First-principles data

compound & functional & remark & result \\
\hline
rhombohedral CaSnF₆(112̄0)/tetragonal YPO₄(110) & r2SCAN+rVV10 & - & W_sep 1.00 J m⁻²; minimum interfacial distance 2.02 Å; interface dipole potential step ΔV -0.60 eV \\
Mo0.25W0.75Te2 on WSSe & HSE06 with r2SCAN's spin-orbit shift & - & computed energy gap of the bottom layer 1.904 eV; computed energy gap of the top layer 1.223 eV \\
WC-type MoP(101̄0)/mullite-type Bi₂Al₄O₉(100) & r2SCAN+rVV10 & - & minimum interfacial distance 3.25 Å; interface dipole potential step ΔV 0.66 eV \\
orthorhombic SrSn(010)/cubic Sc₂O₃(110) & r2SCAN+rVV10 with HSE06 band edges & this method failed a lab check: a barrier's change between two metals on one substrate & electron Schottky barrier 1.06 eV; hole Schottky barrier 4.62 eV \\